Q: What does r2SCAN give for Pd₂PtGe (space group Fmmm)?
A: The volume is 15.0 Å³/atom.

Q: What does r2SCAN give for SrCu₈As₄ (space group I4/m)?
A: The volume is 16.0 Å³/atom.

Task: estimate the r2SCAN+U+rVV10 result for RbYVBr₆ (space group P-31c).
Answer: volume 35.4 Å³/atom

Q: What does r2SCAN+rVV10 give for Cd₃In₂S₆ (space group R3)?
A: The volume is 25.7 Å³/atom.

Task: estimate the r2SCAN+rVV10 result for Cs₂CaSn₂S₄ (space group C2/m).
Answer: volume 30.6 Å³/atom

Q: What does r2SCAN give for FeCo₃Sb₁₂ (space group R-3)?
A: The volume is 23.4 Å³/atom.

Task: estimate the r2SCAN result for Au₂GeBi (space group R3m).
Answer: volume 22.6 Å³/atom

Q: What does r2SCAN+rVV10 give for C₉H₁₀N₂O₄ (space group P-1)?
A: The volume is 8.6 Å³/atom.